{"compound": "(010) orthorhombic Hf2CN surface", "space_group": "Pmmn, orthorhombic", "system": "9.2 Å slab", "method": "PBE", "surface energy [J/m²]": 1.58}
{"compound": "(10-10) ε-tantalum(III) nitride surface", "space_group": "P-62m, hexagonal", "system": "7.5 Å slab", "method": "PBEsol", "surface energy [J/m²]": 2.99}
{"compound": "(110) tetragonal RuIr surface", "space_group": "P4/mmm, tetragonal", "system": "5.7 Å slab", "method": "LDA", "remark": "doubtful: it includes the strain energy of another functional's geometry", "surface energy [J/m²]": 3.92}
{"compound": "(110) indium monophosphide surface", "system": "12.6 Å slab", "method": "WC", "remark": "doubtful: it includes the strain energy of another functional's geometry", "surface energy [J/m²]": 0.67, "experiment": "surface energy 0.86 J/m² ((110) face, fracture surface energy)"}
{"compound": "(110) tetragonal CoCu3 surface", "space_group": "P4/mmm, tetragonal", "system": "5.2 Å slab", "method": "MEAM (force field)", "surface energy [J/m²]": 1.53}
{"compound": "(100) tetragonal Sr2HfZrO6 surface", "space_group": "I4/m, tetragonal", "system": "8.7 Å slab", "method": "SevenNet-l3i5 (machine-learned potential)", "surface energy [J/m²]": 1.11}
{"compound": "(100) monoclinic AuIn4 surface", "space_group": "C2/m, monoclinic", "system": "12.3 Å slab", "method": "r²SCAN+rVV10", "remark": "doubtful: it includes the strain energy of another functional's geometry", "surface energy [J/m²]": 0.63}
{"compound": "(110) tetragonal V2MnFe surface", "space_group": "P4/mmm, tetragonal", "system": "6.0 Å slab", "method": "PBEsol", "surface energy [J/m²]": 3.10}
{"compound": "(11-20) rhombohedral CeTiS2 surface", "space_group": "R-3m, rhombohedral", "system": "3.7 Å slab", "method": "MACE-MPA-0 (machine-learned potential)", "surface energy [J/m²]": 0.82}
{"compound": "(11-20) rhombohedral ordered PbS0.6Se0.4 surface", "space_group": "R-3m, rhombohedral", "system": "6.3 Å slab", "method": "LDA", "remark": "doubtful: it includes the strain energy of another functional's geometry", "surface energy [J/m²]": 0.68}
{"compound": "AlCu", "space_group": "R-3m", "system": "(10-10) surface, 4.8 Å film", "method": "AM05", "remark": "doubtful: it includes the strain energy of another functional's geometry", "surface energy [J/m²]": 1.44}
{"compound": "(11-20) hexagonal tungsten mononitride surface", "space_group": "P-6m2, hexagonal", "system": "7.1 Å slab", "method": "PET-OMAD-S (machine-learned potential)", "surface energy [J/m²]": 1.93}